First-principles data

Mn2AlGe [I4mm] | LDA (remark: doubtful: the average over energy may be far from the value at the Fermi level itself, and can even change the other way) | density of states N(E) averaged over approximately E<sub>F</sub> ± 0.2 eV: 0.618 states/eV per atom
cubic YZrF<sub>6</sub> [Fm-3m] | r2SCAN | density of states N(E) averaged over approximately E<sub>F</sub> ± 0.2 eV: 0.986 states/eV per atom
orthorhombic Y<sub>2</sub>TiIn<sub>2</sub> [Immm], same cell size and shape as Y<sub>2</sub>ScIn<sub>2</sub> | LDA (VWN) | density of states N(E) averaged over approximately E<sub>F</sub> ± 0.2 eV: 1.228 states/eV per atom | electron spin polarization in an energy window around E<sub>F</sub>: 16.11 % | largest atomic spin magnetic moment: 0.886 μ_B
cubic Zr<sub>3</sub>NbN<sub>4</sub> [Pm-3m], same cell size and shape as Ti<sub>3</sub>NbN<sub>4</sub> | PBEsol | density of states N(E) averaged over approximately E<sub>F</sub> ± 0.2 eV: 0.320 states/eV per atom
hexagonal Ti<sub>6</sub>ZnAs<sub>2</sub> [P-62m] | PBEsol | density of states N(E) averaged over approximately E<sub>F</sub> ± 0.2 eV: 0.698 states/eV per atom | Hill shear modulus: 78.99 GPa | E<sub>VRH</sub>: 200.1 GPa | C11: 254.9 GPa | C12: 99.58 GPa | C13: 97.30 GPa
trigonal In<sub>2</sub>GaTe<sub>3</sub> [P-3m1], +2% (0001) biaxial strain, out-of-plane dimension fixed | LDA | density of states N(E) averaged over approximately E<sub>F</sub> ± 0.2 eV: 0.413 states/eV per atom
NbCr3 [Immm] | LDA | density of states N(E) averaged over approximately E<sub>F</sub> ± 0.2 eV: 0.635 states/eV per atom | Fermi velocity averaged over the Fermi surface: 4.994 10⁵ m/s
orthorhombic ReRh<sub>2</sub> [Immm] | PBEsol | density of states N(E) averaged over approximately E<sub>F</sub> ± 0.2 eV: 0.895 states/eV per atom | Fermi velocity averaged over the Fermi surface: 4.512 10⁵ m/s | Hill shear modulus: 193.1 GPa | E<sub>VRH</sub>: 486.8 GPa | Voigt-Reuss-Hill Poisson ratio ν<sub>VRH</sub>: 0.261 | polycrystalline longitudinal sound velocity: 6.149 km s⁻¹
cubic Ba<sub>2</sub>TiSnS<sub>6</sub> [Fm-3m] | r2SCAN | density of states N(E) averaged over approximately E<sub>F</sub> ± 0.2 eV: 0.180 states/eV per atom
tetragonal TiNi<sub>2</sub>Cu [P4/mmm] | LDA | density of states N(E) averaged over approximately E<sub>F</sub> ± 0.2 eV: 0.413 states/eV per atom | Fermi velocity averaged over the Fermi surface: 4.080 10⁵ m/s
orthorhombic VMoN<sub>2</sub> [Amm2] | HISS | density of states N(E) averaged over approximately E<sub>F</sub> ± 0.2 eV: 0.409 states/eV per atom
orthorhombic La<sub>2</sub>NiGa<sub>3</sub> [Pmm2] | r2SCAN+rVV10 | density of states N(E) averaged over approximately E<sub>F</sub> ± 0.2 eV: 0.810 states/eV per atom
tetragonal Ru<sub>4</sub>RhAl<sub>5</sub> [P4/mmm] | r2SCAN+rVV10 | density of states N(E) averaged over approximately E<sub>F</sub> ± 0.2 eV: 0.618 states/eV per atom
Sb [I4/mmm] | PBEsol (remark: doubtful: it relaxed to a cell whose proportions differ from the given one's by over 8%) | density of states N(E) averaged over approximately E<sub>F</sub> ± 0.2 eV: 0.669 states/eV per atom | Fermi velocity averaged over the Fermi surface: 14.04 10⁵ m/s
Ni2Ge [P-62m] | LAK | density of states N(E) averaged over approximately E<sub>F</sub> ± 0.2 eV: 0.309 states/eV per atom
cubic RhSn<sub>2</sub> [Fm-3m] | rSCAN | density of states N(E) averaged over approximately E<sub>F</sub> ± 0.2 eV: 0.367 states/eV per atom | Fermi velocity averaged over the Fermi surface: 8.834 10⁵ m/s
tetragonal SrAgO<sub>2</sub> [P4/mmm], +1.6% uniaxial deformation along [001], cell otherwise fixed | BEEF-vdW | density of states N(E) averaged over approximately E<sub>F</sub> ± 0.2 eV: 0.171 states/eV per atom | Fermi velocity averaged over the Fermi surface: 7.707 10⁵ m/s | elastic strain energy: 1.338 meV per atom | σ<sub>uniaxial</sub> (tensile > 0): 1.926 GPa
trigonal CaLa<sub>2</sub>Te<sub>3</sub> [P-3m1] | r2SCAN+rVV10 | density of states N(E) averaged over approximately E<sub>F</sub> ± 0.2 eV: 0.487 states/eV per atom
tetragonal Sc<sub>2</sub>CuAl [P4/mmm] | PBEsol | density of states N(E) averaged over approximately E<sub>F</sub> ± 0.2 eV: 0.680 states/eV per atom | Fermi velocity averaged over the Fermi surface: 3.195 10⁵ m/s | Hill shear modulus: 48.47 GPa | E<sub>VRH</sub>: 123.0 GPa | C11: 131.4 GPa | C12: 58.94 GPa
trigonal TiPt<sub>2</sub>Se<sub>4</sub>Te<sub>2</sub> [P-3m1], +2% uniaxial deformation along [11-20], cell otherwise fixed | r2SCAN+rVV10 | density of states N(E) averaged over approximately E<sub>F</sub> ± 0.2 eV: 0.297 states/eV per atom | electron spin polarization in an energy window around E<sub>F</sub>: 66.97 % | largest atomic spin magnetic moment: 0.303 μ_B
orthorhombic MnFeInGa [Pmmm], (010) plane strained biaxially by -1% | optB88-vdW | density of states N(E) averaged over approximately E<sub>F</sub> ± 0.2 eV: 0.732 states/eV per atom | Fermi velocity averaged over the Fermi surface: 3.399 10⁵ m/s | electron spin polarization in an energy window around E<sub>F</sub>: -43.94 % | largest atomic spin magnetic moment: 2.784 μ_B | elastic strain energy: 2.150 meV per atom | mean biaxial stress (tension positive): -2.289 GPa
tetragonal RuCu<sub>8</sub> [I4/mmm], under 9 GPa | PBEsol | density of states N(E) averaged over approximately E<sub>F</sub> ± 0.2 eV: 0.654 states/eV per atom
tetragonal InGaBi<sub>2</sub> [I-42d] | GAM | density of states N(E) averaged over approximately E<sub>F</sub> ± 0.2 eV: 0.135 states/eV per atom
monoclinic MoP<sub>2</sub> [C2/m], (001) plane strained biaxially by -3% | WC (remark: doubtful: the average over energy may be far from the value at the Fermi level itself, and can even change the other way) | density of states N(E) averaged over approximately E<sub>F</sub> ± 0.2 eV: 0.205 states/eV per atom
Ta2Li [P21/m], at 15 GPa | r2SCAN | density of states N(E) averaged over approximately E<sub>F</sub> ± 0.2 eV: 0.768 states/eV per atom
NbPtCu4 [F-43m] | LDA (VWN) | density of states N(E) averaged over approximately E<sub>F</sub> ± 0.2 eV: 0.601 states/eV per atom
tetragonal SrTiPt<sub>2</sub>Ga [I-4m2] | rVV10 | density of states N(E) averaged over approximately E<sub>F</sub> ± 0.2 eV: 1.044 states/eV per atom
cubic AgPtCu<sub>4</sub> [F-43m] | TPSS | density of states N(E) averaged over approximately E<sub>F</sub> ± 0.2 eV: 0.401 states/eV per atom
tetragonal MnOsAl [P4/nmm], +2% [100] uniaxial strain | HLE17 | density of states N(E) averaged over approximately E<sub>F</sub> ± 0.2 eV: 0.988 states/eV per atom
epsilon-TaN [P-62m] | rev-vdW-DF2 | density of states N(E) averaged over approximately E<sub>F</sub> ± 0.2 eV: 0.095 states/eV per atom
YScZnIn [F-43m], on the lattice of YScAgIn | MGGAC | density of states N(E) averaged over approximately E<sub>F</sub> ± 0.2 eV: 0.639 states/eV per atom | Fermi velocity averaged over the Fermi surface: 3.629 10⁵ m/s
orthorhombic ZrRhPdAu [Pmmm], -1.6% [010] uniaxial strain | r2SCAN+SOC | density of states N(E) averaged over approximately E<sub>F</sub> ± 0.2 eV: 0.171 states/eV per atom | Fermi velocity averaged over the Fermi surface: 3.829 10⁵ m/s | elastic strain energy: 2.303 meV per atom | σ<sub>uniaxial</sub> (tensile > 0): -2.821 GPa